Computed values

hexagonal Sr$_6$RhGa$_2$ [P$\bar{6}$2m] | HSE06 | mean density of states in a window of roughly ±0.2 eV centred on E$_F$: 0.437 states/eV per atom
Hf$_2$ZnIn, (110)-oriented film, thickness ≈ 8 Å | PBEsol | mean density of states in a window of roughly ±0.2 eV centred on E$_F$: 0.933 states/eV per atom
MgYAl, (10-10) film, about 9 Å thick, with Lu for the outermost Y | mBEEF | mean density of states in a window of roughly ±0.2 eV centred on E$_F$: 1.046 states/eV per atom
orthorhombic ordered W$_{0.5}$Mo$_{0.5}$Ge$_2$ (010) surface [Cmmm], d$_{slab}$ = 16.4 Å | r2SCAN | mean density of states in a window of roughly ±0.2 eV centred on E$_F$: 0.453 states/eV per atom
rhombohedral molybdenum sesquioxide (10$\bar{1}$1) surface [R$\bar{3}$c], d$_{slab}$ = 9.7 Å | PBEsol | mean density of states in a window of roughly ±0.2 eV centred on E$_F$: 0.358 states/eV per atom
rhombohedral HfV$_3$C$_4$ [R$\bar{3}$m] | BLYP | mean density of states in a window of roughly ±0.2 eV centred on E$_F$: 0.500 states/eV per atom
MgSc3Ru2 [P4/mmm], (110) surface, 9.1 Å film | vdW-DF2 (remark: doubtful) | mean density of states in a window of roughly ±0.2 eV centred on E$_F$: 0.851 states/eV per atom
tetragonal YIrPtSi$_2$ (100) surface [P4/nmm], d$_{slab}$ = 10.2 Å | r2SCAN | mean density of states in a window of roughly ±0.2 eV centred on E$_F$: 0.425 states/eV per atom
tetragonal Nb$_5$Cu (110) surface [P4/mmm], d$_{slab}$ = 7.0 Å | r2SCAN+SOC | mean density of states in a window of roughly ±0.2 eV centred on E$_F$: 1.134 states/eV per atom
Mn$_4$GeS$_8$, (001)-oriented film, slab thickness of about 14 Å, surface indexed in the ordered cell | r2SCAN | mean density of states in a window of roughly ±0.2 eV centred on E$_F$: 0.231 states/eV per atom | spin polarization P close to the Fermi level: 73.84 % | maximum local spin moment: 2.982 Bohr magnetons
cubic Au$_2$Al (110) surface [Fm$\bar{3}$m], d$_{slab}$ = 12.7 Å | HSE06 (remark: doubtful) | mean density of states in a window of roughly ±0.2 eV centred on E$_F$: 0.380 states/eV per atom
rhombohedral MgCu$_2$Zn$_4$ [R$\bar{3}$m] | PBEsol | mean density of states in a window of roughly ±0.2 eV centred on E$_F$: 0.191 states/eV per atom | G$_H$: 25.35 GPa | aggregate Young's modulus Y (VRH): 68.96 GPa | c$_{11}$: 192.6 GPa | c$_{12}$: 72.46 GPa | c$_{13}$: 37.92 GPa
hexagonal HfNbCSn (11$\bar{2}$0) surface [P6$_3$mc], d$_{slab}$ = 8.1 Å | r2SCAN+SOC | mean density of states in a window of roughly ±0.2 eV centred on E$_F$: 0.471 states/eV per atom
cubic Mn$_2$RuSn (110) surface [F$\bar{4}$3m], d$_{slab}$ = 6.4 Å | r2SCAN | mean density of states in a window of roughly ±0.2 eV centred on E$_F$: 0.698 states/eV per atom | spin polarization P close to the Fermi level: 16.80 % | maximum local spin moment: 3.909 Bohr magnetons
cubic RuIr$_3$ (111) surface [Pm$\bar{3}$m], d$_{slab}$ = 4.4 Å | PBEsol (remark: doubtful) | mean density of states in a window of roughly ±0.2 eV centred on E$_F$: 1.619 states/eV per atom
Sc$_3$NiAl$_3$Si$_2$, (10$\bar{1}$0)-oriented film, thickness ≈ 11 Å, indices referred to the ordered cell, Ti substituted for the outermost Sc | r2SCAN | mean density of states in a window of roughly ±0.2 eV centred on E$_F$: 0.518 states/eV per atom
Sc4GeS3 [I4/mmm], (100) surface, 5.2 Å film | HSE06 (remark: doubtful) | mean density of states in a window of roughly ±0.2 eV centred on E$_F$: 0.320 states/eV per atom
tetragonal Ir$_3$Co$_4$Pt (110) surface [P4mm], d$_{slab}$ = 9.3 Å | r2SCAN | mean density of states in a window of roughly ±0.2 eV centred on E$_F$: 1.091 states/eV per atom | spin polarization P close to the Fermi level: -27.77 % | maximum local spin moment: 2.189 Bohr magnetons
tetragonal YZnSn$_2$ (100) surface [P4/nmm], d$_{slab}$ = 6.5 Å | HSE06 | mean density of states in a window of roughly ±0.2 eV centred on E$_F$: 0.494 states/eV per atom
Ti2V3Si4 [P21/c], (100) surface, 12.1 Å film | HSE06 | mean density of states in a window of roughly ±0.2 eV centred on E$_F$: 0.302 states/eV per atom
RuNiSi [Pnma], (100) surface, 8.2 Å film | r2SCAN+rVV10 | mean density of states in a window of roughly ±0.2 eV centred on E$_F$: 0.991 states/eV per atom
L10 CoNi [P4/mmm] | PBEsol+SOC | mean density of states in a window of roughly ±0.2 eV centred on E$_F$: 1.147 states/eV per atom | maximum local spin moment: 1.648 Bohr magnetons | maximum absolute local orbital moment: 0.071 Bohr magnetons; vs experiment: CoNi (Fm-3m): ordered moment 1.8 μB (for Co, neutron diffraction)
tetragonal CaRhGa$_3$ (100) surface [I4mm], d$_{slab}$ = 6.3 Å | HSE06 | mean density of states in a window of roughly ±0.2 eV centred on E$_F$: 0.531 states/eV per atom
monoclinic Ca$_5$Pt$_2$ (001) surface [C2/c], d$_{slab}$ = 3.7 Å | r2SCAN+SOC | mean density of states in a window of roughly ±0.2 eV centred on E$_F$: 0.459 states/eV per atom